PBE run on YScAs2(110) surface (P4/mmm), thickness t = 11.2 Å (remark: doubtful: it includes the strain energy of another functional's geometry) finished: surface energy σ = 0.59 J/m2
PBEsol run on Cd2HgS2Se(11-20) surface (P3m1), thickness t = 8.5 Å (remark: doubtful: it includes the strain energy of another functional's geometry) finished: surface energy σ = 0.31 J/m2
r²SCAN run on NbWMo(010) surface (Fmm2), thickness t = 4.5 Å finished: surface energy σ = 2.89 J/m2
SevenNet-l3i5 (machine-learned potential) run on ordered In0.5Al0.5As(10-10) surface (P-3m1), thickness t = 6.7 Å finished: surface energy σ = 0.41 J/m2
MACE-MPA-0 (machine-learned potential) run on ordered Hg0.5Zn0.5S0.5Se0.5(11-20) surface (R3m), thickness t = 8.1 Å finished: surface energy σ = 0.22 J/m2
PBE run on Ti (Fm-3m), (110) surface, 17.2 Å film (remark: doubtful: it includes the strain energy of another functional's geometry) finished: surface energy σ = 1.86 J/m2; vs observed: Ti (P63/mmc): mean surface energy 1.7 J/m²
PBE run on D022 TaAl3(100) surface, thickness t = 3.9 Å finished: surface energy σ = 2.00 J/m2
SevenNet-0 (machine-learned potential) run on ordered WSi1.5Ge0.5(010) surface (Amm2), thickness t = 9.1 Å finished: surface energy σ = 1.06 J/m2
LDA run on CoNiSi4 (Pmmn), (100) surface, 5.7 Å film finished: surface energy σ = 1.98 J/m2
LDA run on rock-salt GeC(001) surface (Fm-3m), thickness t = 10.9 Å (remark: doubtful: it includes the strain energy of another functional's geometry) finished: surface energy σ = 0.99 J/m2
PBEsol run on Ga2AlAs3 (P3m1), (11-20) surface, 6.0 Å film finished: surface energy σ = 0.77 J/m2
LDA run on bcc In(111) surface, thickness t = 8.8 Å (remark: doubtful: it includes the strain energy of another functional's geometry) finished: surface energy σ = 0.53 J/m2; vs observed: In (I4/mmm): mean surface energy 0.63 J/m² (generally measured just below melting point)
LDA run on Ba2PCl(11-20) surface (R-3m), thickness t = 9.1 Å finished: surface energy σ = 0.68 J/m2
PBE run on Sc4AlInN6(010) surface (Cmmm), thickness t = 20.2 Å finished: surface energy σ = 0.95 J/m2
PBEsol run on NiSi2 (Fm-3m), (110) surface, 5.8 Å film (remark: doubtful: it includes the strain energy of another functional's geometry) finished: surface energy σ = 1.56 J/m2
PBE+D3 run on Al3PAs2(11-20) surface (P3m1), thickness t = 4.0 Å (remark: doubtful: it includes the strain energy of another functional's geometry) finished: surface energy σ = 0.77 J/m2
PET-OMAD-S (machine-learned potential) run on KAgTe (P4/nmm), (100) surface, 9.4 Å film finished: surface energy σ = 0.30 J/m2
r²SCAN run on TiPdGe(10-10) surface (P-62m), thickness t = 7.6 Å finished: surface energy σ = 1.71 J/m2
PET-OMat-S (machine-learned potential) run on ordered Mg0.5Zn0.5O(11-20) surface (P3m1), thickness t = 6.6 Å finished: surface energy σ = 1.12 J/m2
PBE run on MoCrB2(110) surface (I41md), thickness t = 6.4 Å (remark: doubtful) finished: surface energy σ = 2.75 J/m2
PBEsol run on MgPb(100) surface (C2/m), thickness t = 11.0 Å finished: surface energy σ = 0.45 J/m2
PET-MAD-S 1.6 (machine-learned potential) run on Mg3P2 (Pn-3m), (111) surface, 7.0 Å film finished: surface energy σ = 0.52 J/m2
PBEsol run on Sb2Te3 (Immm), (010) surface, 9.4 Å film finished: surface energy σ = 0.24 J/m2
r²SCAN+rVV10 run on ordered Sn0.5Ge0.5S0.5Te0.5(11-20) surface (R3m), thickness t = 8.3 Å (remark: doubtful: it includes the strain energy of another functional's geometry) finished: surface energy σ = 0.31 J/m2